MACE-MPA-0 (machine-learned potential) predicts that trigonal Ta$_2$TiSi$_3$C$_6$ (P3m1, No. 156) (applied [0001]–[11$\bar{2}$0] shear of +1.2%) has an E(ε) − E(0) of 0.280 meV/atom and a τ of 0.615 GPa.